Computed values

Q: What does DFT-HSE06 give for ordered Mg0.25Cd0.5Hg0.25Te [Pm]?
A: The computed smallest direct gap is 1.283 eV.

Q: What does optB86b-vdW give for CoNiSi2 [Pmn21]?
A: The density of states within about 0.2 eV of the Fermi level is 0.331 states/eV per atom.

Task: estimate the PET-MAD-S 1.6 (machine-learned potential) result for CsLiCdF6 [P312].
Answer: volume 18.2 Å³ per atom

Q: What does DFT-PBEsol give for Mo4Al3 [I4/mmm]?
A: The elastic constant C33 is 266.7 GPa, the elastic constant C44 is 104.6 GPa, the Poisson's ratio (Hill average) is 0.283, the longitudinal speed of sound in a polycrystal is 6.614 km/s, the transverse speed of sound in a polycrystal is 3.641 km/s and the elastic Debye temperature is 488.9 K.